Calculated properties

ωB97M(2)//PBE0-D3(BJ) predicts that the gas-phase reaction ZnHPh → ZnH + Ph (remark: not checked against measurements) has a bond dissociation enthalpy at 298 K of 354.3 kJ/mol.